Simulation summary

Task: estimate the PBEsol on r²SCAN geometries result for one impact of a neutral 35 eV Ar atom on β-phase Si3N4(0001), clean and reconstructed (incident along the normal, aimed at a point 0.1 Å from the highest Si atom, on a line that passes 0.10 Å from Si 0.6 Å below the top and 1.66 Å from N at the top, slab at 0 K, at the moment of the greatest force on the projectile) (remark: not checked against measurements; one trajectory, not a mean).
Answer: P.E. w.r.t. the resting slab and a non-interacting projectile 19.00 eV

Task: estimate the PBEsol at r²SCAN's lattice result for Al on Ga's site next to a vacancy of Ga in wurtzite GaN (space group P63mc) (charge -3, C1 symmetry, local vibrational mode: the 2nd highest of 5 found about its light atoms, mostly of atoms other than the defect's Al) (remark: may lie within the host's longitudinal optical band).
Answer: vibrational frequency in the harmonic approximation 747 1/cm

Task: estimate the r²SCAN+rVV10 result for layered hexagonal (held flat) Al0.75Sc0.25N with Hf on 6.25% of the cation sites and compensating vacancies on 2.08% of the cation sites (clamped to the wurtzite phase's (0001) plane at -1% biaxial strain, one quasi-random Al32Sc12Hf3N48 cell).
Answer: N effective coordination number 3.4 and average bond length of N 1.887 Å

Q: What does PBEsol give for the band of the Hf-Cl stretch of Cl bonded to Hf (one mode per cell) at the reacting site after the step O-HfCl3* + H2O → O-HfCl2(OH)* + HCl (earlier: HfCl4 binds at O-H and loses Cl as HCl) on hydroxylated monoclinic ZrO2(-111), with 4.5 bridging OH per nm² (1.3 nm² cell) (remark: not checked against measurements; the product may have lower forms; less sure, as it couples to atoms that were held; rough, from few k-points)?
A: The total in-plane IR intensity per cell (both components added) is 79 km/mol.

Task: estimate the rev-vdW-DF2 result for splitting of Hf(NH)F3* into HfF3* + NH* on the mixed hafnium/nitrogen-terminated HfN(100) surface (remark: this method puts whole depositions too far uphill).
Answer: reaction energy E_rxn, non-interacting separate adsorbates 1.93 eV

Task: estimate the r²SCAN+rVV10 on rev-vdW-DF2 geometries result for an ordered monolayer of the carboxylic acid C7H6O2 (R-COOH → RCOO* + ½ H2, R = phenyl) on bare tetragonal W2N(001), of the β-Mo2N type (3.64 molecules per nm², 2 per cell) (remark: not checked against measurements; the uncoated surface has a lower, rebuilt form; a carboxylate has bent over, and binds through its carbon too; a ring has leant over, and binds through its carbons).
Answer: reaction energy per molecule relative to the uncoated surface and gas-phase molecules (negative = favorable) -3.63 eV

Q: What does harmonic transition-state theory on RPBE//rev-vdW-DF2 give for the reaction Ir(hfac)(CO)2* → Ir(hfac)(CO)* + CO* on Ir(111) precovered with 4.3 C2H5 per nm² (1.61 nm² cell, hfac: hexafluoroacetylacetonate) (remark: any barrier to entering the layer is left out; may be too fast, as any rise to the separated fragments isn't counted)?
A: The log10(reaction probability per collision from the gas) at 300 °C, site blocking by the layer ignored is -21.4.

Q: What does r2SCAN give for hexagonal titanium diboride(10-10) (space group P6/mmm, #191) (AlB2-type structure, 15.7 Å slab, relaxed in the 1×1 cell, cut between atomic planes 0.87 Å apart, with B outermost on one side and Ti on the other, on the side cut with Ti outermost, for the B atom 1.62 Å below the outermost atom) (remark: r2SCAN probably overstates the clean faces' magnetism)?
A: The outward displacement from the ideal bulk position is 0.01 Å, the lateral displacement relative to the bulk-terminated position is 0.00 Å, the QTAIM atomic charge is -0.84 e and the closest B–B separation is 1.761 Å.

Q: What does DD-PBE0 on HSE06 geometries give for titanium-site vanadium in rutile titanium(IV) oxide (space group P4_2/mnm, #136) (charge 0, spin 1/2, about C2v symmetry, nucleus: O with 3 Ti at 1.93 to 2.00 Å, 5.45 Å from the atom with the most spin, mean of 4 alike) (remark: its structure isn't quite that of the measured centre; the sign means little, as η is near 1)?
A: The ¹⁷O quadrupole coupling constant is 1.39 MHz.

Task: estimate the optB88-vdW on rev-vdW-DF2 geometries result for an ordered monolayer of the carboxylic acid C5H10O2 (R-COOH → RCOO* + H*, R = butyl, H* on a surface anion) on pristine α-Al2O3(1-102) (2.74 molecules per nm², 2 per cell) (remark: not checked against measurements).
Answer: reaction energy per molecule relative to the uncoated surface and gas-phase molecules (negative = favorable) -3.46 eV

Task: estimate the HSE06 result for a vacancy of O in cubic Sc2O3 (space group Ia-3) (net spin 0 μB at charge 0 and 1 μB at charge -1).
Answer: (−1/0) CTL above the VBM 5.45 eV and (−1/0) CTL below the CBM 0.25 eV

Q: What does HSE06 ΔSCF give for an O atom (bonded to 3 Al at 1.77 to 1.82 Å; 1.4 Å into the amorphous Al2O3 from the interface) in a stack of amorphous Al2O3 film on amorphous InGaZnO4 (remark: atoms' shifts narrowly missed their lab check; one small model of the interface)?
A: The O 1s XPS peak shift towards higher binding energy from the average position inside the amorphous Al2O3 is 0.78 eV.